DFT results

Within HSE06, CuAl5 in I4/mcm is found to have an E_f of -0.02 eV/atom.